First-principles data

SrLaRu2Ge2 (P4mm, tetragonal)
functional: DFT (PBEsol)
mean atomic volume: 22.0 Å³/atom